Calculated properties

Compound; Space group; Case; Theory; Remark; Calculated minimum direct band gap [eV]
(100)-oriented tetragonal Mg5STe4 surface; I-4m2; slab thickness = 9.0 Å; HSE; doubtful: the cells may differ in a second way, such as a distortion that only some of them made, so their differences needn't come from the stated change; 3.218
(100)-oriented tetragonal ScAlN2 surface; P4/nmm; slab thickness = 12.3 Å; HSE; -; 1.771